Simulation summary

A substitutional lanthanum impurity at the hafnium site complexed with an interstitial hydrogen atom in hafnon (HfSiO$_{4}$) (ground-state configuration in each charge state) was studied in hybrid DFT (HSE06) (remark: not checked against measurements), where its change in formation energy at a hydrostatic volume change of -1.5% (charge 0) equals 422 meV, its change in formation energy at a hydrostatic volume change of +1.5% (charge 0) equals -414 meV, its change in formation energy at -2% biaxial strain in the (001) plane (charge 0) equals 852 meV, its change in formation energy at +2% biaxial strain in the (001) plane (charge 0) equals -771 meV, its change in formation energy at -1% strain under uniaxial stress along [100] in the most favourable orientation (charge 0) equals 162 meV and its change in formation energy at +1% strain under uniaxial stress along [100] in the most favourable orientation (charge 0) equals -228 meV.

A substitutional lanthanum impurity at the calcium site complexed with an interstitial hydrogen atom in fluorite CaF$_{2}$ (ground-state configuration in each charge state) was studied in hybrid DFT (HSE06) (remark: not checked against measurements), where its change in formation energy at a hydrostatic volume change of -1.5% (charge 0) equals 103 meV, its change in formation energy at a hydrostatic volume change of +1.5% (charge 0) equals -98 meV, its change in formation energy at -2% biaxial strain in the (001) plane in the most favourable orientation (charge 0) equals 178 meV, its change in formation energy at +2% biaxial strain in the (001) plane in the most favourable orientation (charge 0) equals -224 meV, its change in formation energy at -1% strain under uniaxial stress along [110] in the most favourable orientation (charge 0) equals 25 meV and its change in formation energy at +1% strain under uniaxial stress along [110] in the most favourable orientation (charge 0) equals -28 meV.

Within hybrid DFT (HSE06), a substitutional silver impurity at the indium site in InP (ground-state configuration in each charge state) is found to have a change in formation energy at a hydrostatic volume change of -1.5% (charge -2, Fermi level at the valence band top) of -24 meV, a change in formation energy at a hydrostatic volume change of +1.5% (charge -2, Fermi level at the valence band top) of 19 meV, a change in formation energy at -2% biaxial strain in the (001) plane in the most favourable orientation (charge -2, Fermi level at the valence band top) of -189 meV, a change in formation energy at +2% biaxial strain in the (001) plane in the most favourable orientation (charge -2, Fermi level at the valence band top) of -238 meV, a change in formation energy at -1% strain under uniaxial stress along [110] in the most favourable orientation (charge -2, Fermi level at the valence band top) of -111 meV and a change in formation energy at +1% strain under uniaxial stress along [110] in the most favourable orientation (charge -2, Fermi level at the valence band top) of -59 meV.

Within hybrid DFT (HSE06), a substitutional yttrium impurity at the aluminum site complexed with a vacant oxygen site in α-Al$_{2}$O$_{3}$ (#167) (ground-state configuration in each charge state) (remark: not checked against measurements) is found to have a change in formation energy at a hydrostatic volume change of -1.5% (charge 0) of 226 meV, a change in formation energy at a hydrostatic volume change of +1.5% (charge 0) of -229 meV, a change in formation energy at -2% biaxial strain in the (001) plane (charge 0) of 653 meV, a change in formation energy at +2% biaxial strain in the (001) plane (charge 0) of -671 meV, a change in formation energy at -1% strain under uniaxial stress along [100] in the most favourable orientation (charge 0) of 108 meV and a change in formation energy at +1% strain under uniaxial stress along [100] in the most favourable orientation (charge 0) of -124 meV.

Within hybrid DFT (HSE06), a substitutional arsenic impurity at the silicon site complexed with a substitutional nitrogen impurity at the carbon site in 4H-SiC (ground-state configuration in each charge state) (remark: the pair may not be bound; not checked against measurements) is found to have a change in formation energy at a hydrostatic volume change of -1.5% (charge +2, Fermi level at the valence band top) of -5 meV, a change in formation energy at a hydrostatic volume change of +1.5% (charge +2, Fermi level at the valence band top) of 7 meV, a change in formation energy at -2% biaxial strain in the (001) plane (charge +2, Fermi level at the valence band top) of 157 meV, a change in formation energy at +2% biaxial strain in the (001) plane (charge +2, Fermi level at the valence band top) of 183 meV, a change in formation energy at -1% strain under uniaxial stress along [100] in the most favourable orientation (charge +2, Fermi level at the valence band top) of 132 meV and a change in formation energy at +1% strain under uniaxial stress along [100] in the most favourable orientation (charge +2, Fermi level at the valence band top) of 71 meV.

Within hybrid DFT (HSE06), C on Si's site next to Zn on Si's site in diamond cubic Si (Fd-3m) (in its lowest form at each charge) (remark: the spin is unsure) is found to have a change in formation energy at a hydrostatic volume change of -1.5% (charge 0) of -194 meV, a change in formation energy at a hydrostatic volume change of +1.5% (charge 0) of 182 meV, a change in formation energy at -2% biaxial strain in the (001) plane in the most favourable orientation (charge 0) of -365 meV, a change in formation energy at +2% biaxial strain in the (001) plane in the most favourable orientation (charge 0) of 272 meV, a change in formation energy at -1% strain under uniaxial stress along [110] in the most favourable orientation (charge 0) of -119 meV and a change in formation energy at +1% strain under uniaxial stress along [110] in the most favourable orientation (charge 0) of 30 meV.

A substitutional antimony impurity at the yttrium site in bixbyite Y$_{2}$O$_{3}$ (ground-state configuration in each charge state) was studied in hybrid DFT (HSE06) (remark: not checked against measurements), where its change in formation energy at a hydrostatic volume change of -1.5% (charge +2, Fermi level at the valence band top) equals -126 meV, its change in formation energy at a hydrostatic volume change of +1.5% (charge +2, Fermi level at the valence band top) equals 118 meV, its change in formation energy at -2% biaxial strain in the (001) plane in the most favourable orientation (charge +2, Fermi level at the valence band top) equals -104 meV, its change in formation energy at +2% biaxial strain in the (001) plane in the most favourable orientation (charge +2, Fermi level at the valence band top) equals 270 meV, its change in formation energy at -1% strain under uniaxial stress along [110] in the most favourable orientation (charge +2, Fermi level at the valence band top) equals -35 meV and its change in formation energy at +1% strain under uniaxial stress along [110] in the most favourable orientation (charge +2, Fermi level at the valence band top) equals 36 meV.

A substitutional nitrogen impurity at the oxygen site complexed with a substitutional tin impurity at the zinc site in ZnO (ground-state configuration in each charge state) was studied in hybrid DFT (HSE06) (remark: not checked against measurements), where its change in formation energy at a hydrostatic volume change of -1.5% (charge +1, Fermi level at the valence band top) equals 127 meV, its change in formation energy at a hydrostatic volume change of +1.5% (charge +1, Fermi level at the valence band top) equals -123 meV, its change in formation energy at -2% biaxial strain in the (001) plane (charge +1, Fermi level at the valence band top) equals 220 meV, its change in formation energy at +2% biaxial strain in the (001) plane (charge +1, Fermi level at the valence band top) equals -221 meV, its change in formation energy at -1% strain under uniaxial stress along [100] in the most favourable orientation (charge +1, Fermi level at the valence band top) equals 46 meV and its change in formation energy at +1% strain under uniaxial stress along [100] in the most favourable orientation (charge +1, Fermi level at the valence band top) equals -16 meV.

Within hybrid DFT (HSE06), Mg on Si's site next to interstitial K in α-quartz SiO2 (P3221) (in its lowest form at each charge) (remark: depends on the cell's size; not checked against measurements) is found to have a change in formation energy at a hydrostatic volume change of -1.5% (charge -1, Fermi level at the valence band top) of 172 meV, a change in formation energy at a hydrostatic volume change of +1.5% (charge -1, Fermi level at the valence band top) of -157 meV, a change in formation energy at -2% biaxial strain in the (001) plane (charge -1, Fermi level at the valence band top) of 508 meV, a change in formation energy at +2% biaxial strain in the (001) plane (charge -1, Fermi level at the valence band top) of -416 meV, a change in formation energy at -1% strain under uniaxial stress along [100] in the most favourable orientation (charge -1, Fermi level at the valence band top) of 44 meV and a change in formation energy at +1% strain under uniaxial stress along [100] in the most favourable orientation (charge -1, Fermi level at the valence band top) of -167 meV.

Within hybrid DFT (HSE06), a substitutional titanium impurity at the magnesium site complexed with an interstitial hydrogen atom in MgO (ground-state configuration in each charge state) (remark: the supercell may bias an open shell's anisotropy; not checked against measurements) is found to have a change in formation energy at a hydrostatic volume change of -1.5% (charge 0) of 127 meV, a change in formation energy at a hydrostatic volume change of +1.5% (charge 0) of -122 meV, a change in formation energy at -2% biaxial strain in the (001) plane in the most favourable orientation (charge 0) of 189 meV, a change in formation energy at +2% biaxial strain in the (001) plane in the most favourable orientation (charge 0) of -251 meV, a change in formation energy at -1% strain under uniaxial stress along [110] in the most favourable orientation (charge 0) of 43 meV and a change in formation energy at +1% strain under uniaxial stress along [110] in the most favourable orientation (charge 0) of -71 meV.

C on O's site next to Sr on Hf's site in HfO2 (Pca21) (in its lowest form at each charge) was studied in hybrid DFT (HSE06) (remark: the supercell may bias an open shell's anisotropy; not checked against measurements), where its change in formation energy at a hydrostatic volume change of -1.5% (charge +1, Fermi level at the valence band top) equals 324 meV, its change in formation energy at a hydrostatic volume change of +1.5% (charge +1, Fermi level at the valence band top) equals -329 meV, its change in formation energy at -2% biaxial strain in the (001) plane (charge +1, Fermi level at the valence band top) equals 442 meV, its change in formation energy at +2% biaxial strain in the (001) plane (charge +1, Fermi level at the valence band top) equals -456 meV, its change in formation energy at -1% strain under uniaxial stress along [100] (charge +1, Fermi level at the valence band top) equals 117 meV and its change in formation energy at +1% strain under uniaxial stress along [100] (charge +1, Fermi level at the valence band top) equals -120 meV.

Within hybrid DFT (HSE06), Hf on Al's site next to Sc on Al's site in wurtzite AlN (P63mc) (in its lowest form at each charge) (remark: not checked against measurements) is found to have a change in formation energy at a hydrostatic volume change of -1.5% (charge 0) of 335 meV, a change in formation energy at a hydrostatic volume change of +1.5% (charge 0) of -325 meV, a change in formation energy at -2% biaxial strain in the (001) plane (charge 0) of 701 meV, a change in formation energy at +2% biaxial strain in the (001) plane (charge 0) of -758 meV, a change in formation energy at -1% strain under uniaxial stress along [100] in the most favourable orientation (charge 0) of 109 meV and a change in formation energy at +1% strain under uniaxial stress along [100] in the most favourable orientation (charge 0) of -146 meV.